Calculated properties

According to HSE06 hybrid DFT, Au₅V (P2/m) ((001)-plane biaxial strain: -0.75%) has a DOS within ~0.4 eV of EF of 0.287 states/eV per atom, a max. atomic spin moment ms of 2.676 μ_B, an E_strained − E_unstrained of 0.804 meV atom⁻¹ and an average in-plane normal stress (+ tensile, − compressive) of -0.918 GPa.

According to SCAN, SnInNi₂ (P4/mmm) has a DOS within ~0.4 eV of EF of 0.340 states/eV per atom.